Calculated properties

compound	space group	case	theory	remark	ΔEB(F 1s) relative to F_O (q = +1) [eV]	initial-state contribution to the F 1s core-level shift relative to substitutional F on the O site in charge state +1 [eV]	final-state contribution to the F 1s core-level shift relative to F on the O site in charge state +1 [eV]
monoclinic hafnium dioxide	P2₁/c, #14	yttrium–fluorine complex (YHf–FO), charge 0, on the O site with 3 Hf at 2.04 to 2.14 Å, atom: F with 2 Hf at 2.11 to 2.24 Å, 1 Y at 2.24 Å and 3 O at 2.48 to 2.72 Å, part of the defect	r2SCAN ΔSCF	such values missed their lab check, which had only other elements	-0.31	-0.38	0.07